MACE-MPA-0 (machine-learned potential) run on Pb2SnTiS6 in Amm2 finished: ΔE_f = -0.59 eV atom⁻¹